First-principles data

Task: estimate the r²SCAN on HSE06 geometries result for the Y-La pair (YHf–LaHf) in ferroelectric orthorhombic hafnium oxide (charge -1, spin 1/2, about C1 symmetry, nucleus: O with 1 Hf at 2.06 Å, 1 O at 2.12 Å, 1 Y at 2.23 Å and 1 La at 2.29 Å, with the most spin) (remark: this charge is never the stable one; the electron may be partly the host's own; in a test radical the isotropic part was over 25% off the all-electron value).
Answer: isotropic ¹⁷O hyperfine coupling a -81.0 MHz and axial ¹⁷O hyperfine coupling b (A∥ = a + 2b) -84.7 MHz

Task: estimate the r²SCAN on HSE06 geometries result for Ta at an interstitial site (Ta_i) in α-alumina (charge -1, spin 1, about C1 symmetry, nucleus: O with 4 Al at 1.78 to 1.90 Å, part of the defect, 2.94 Å from the atom with the most spin) (remark: this charge is never the stable one; the ground state is unsure; in a test radical the isotropic part was over 25% off the all-electron value).
Answer: isotropic ¹⁷O hyperfine coupling a -13.1 MHz and axial ¹⁷O hyperfine coupling b (A∥ = a + 2b) -3.16 MHz

Q: What does PBEsol on HSE06 geometries give for Hf-site Mn (MnHf) in HfZrO4 (HZO) (Pc, #7) (polar orthorhombic phase, Hf and Zr in alternate (001) planes, charge -2, spin 5/2, about C1 symmetry, nucleus: O with 2 Zr at 1.97 to 2.07 Å and 1 Mn at 2.21 Å, 2.21 Å from the atom with the most spin, mean of 2 alike)?
A: The isotropic ¹⁷O hyperfine coupling a is -7.30 MHz, the axial ¹⁷O hyperfine coupling b (A∥ = a + 2b) is -1.13 MHz and the net spin on the atom (in its Voronoi cell) is 0.052 electrons.

Task: estimate the DD-PBE0 on HSE06 geometries result for the S-Al pair (SO–AlSi) in low quartz (silica) (charge 0, spin 1/2, about C1 symmetry, nucleus: O with 1 Si at 1.59 Å and 1 Al at 1.71 Å, 2.85 Å from the atom with the most spin).
Answer: isotropic ¹⁷O hyperfine coupling a -13.4 MHz, axial ¹⁷O hyperfine coupling b (A∥ = a + 2b) -5.57 MHz, quadrupole coupling eQVzz/h of ¹⁷O -3.55 MHz and net spin on the atom (in its Voronoi cell) 0.032 electrons

Task: estimate the HSE result for Zr-site Os (OsZr) in monoclinic zirconia (P2_1/c, #14) (charge +1, spin 3/2, about C1 symmetry, nucleus: O with 1 Os at 1.94 Å and 2 Zr at 2.23 to 2.25 Å, 1.94 Å from the atom with the most spin).
Answer: isotropic ¹⁷O hyperfine coupling a -3.88 MHz, axial ¹⁷O hyperfine coupling b (A∥ = a + 2b) 5.35 MHz, quadrupole coupling eQVzz/h of ¹⁷O -4.99 MHz, field-gradient asymmetry η 0.16, net spin on the atom (in its Voronoi cell) 0.183 electrons and net s spin on the atom (in its PAW sphere) 0.002 electrons

Q: What does PBEsol on HSE06 geometries give for the H-H pair (H_i–H_i) in C-type yttrium oxide (charge +1, spin 1/2, about C1 symmetry, nucleus: O with 4 Y at 2.24 to 2.32 Å and 1 H at 2.54 Å, 2.54 Å from the atom with the most spin) (remark: this charge is never the stable one)?
A: The isotropic ¹⁷O hyperfine coupling a is -9.32 MHz, the axial ¹⁷O hyperfine coupling b (A∥ = a + 2b) is -9.65 MHz, the quadrupole coupling eQVzz/h of ¹⁷O is -1.24 MHz and the net spin on the atom (in its Voronoi cell) is 0.060 electrons.

Q: What does HSE give for the N-B pair (NO–BMg) in MgO (magnesium oxide) (charge -1, spin 1/2, about Cs symmetry, nucleus: O with 5 Mg at 1.95 to 2.05 Å, 2.81 Å from the atom with the most spin) (remark: this charge is never the stable one)?
A: The isotropic ¹⁷O hyperfine coupling a is -32.0 MHz, the axial ¹⁷O hyperfine coupling b (A∥ = a + 2b) is -4.26 MHz, the quadrupole coupling eQVzz/h of ¹⁷O is 1.71 MHz, the field-gradient asymmetry η is 0.19, the net spin on the atom (in its Voronoi cell) is 0.036 electrons and the net s spin on the atom (in its PAW sphere) is 0.004 electrons.